compound; space group; functional; remark; conduction-band effective mass [m₀]
AlGa3SbAs3; Pmm2; DFT-r2SCAN; doubtful; 0.15
Ca5SrS6; C2/m; DFT-HSE06; doubtful; 0.40